Calculated properties

zirconium silicate (ZrSiO₄) (I4₁/amd), F dopant on an O site by DD-RSH-CAM (remark: this method missed its lab check) => highest thermodynamically stable charge state 1 e, q_min (lowest stable charge state) -1 e
HZO (HfZrO₄) (P1̄), Sb dopant on a Zr site, atomically ordered alloy by DD-RSH-CAM (remark: this method missed its lab check) => highest thermodynamically stable charge state 1 e, q_min (lowest stable charge state) -1 e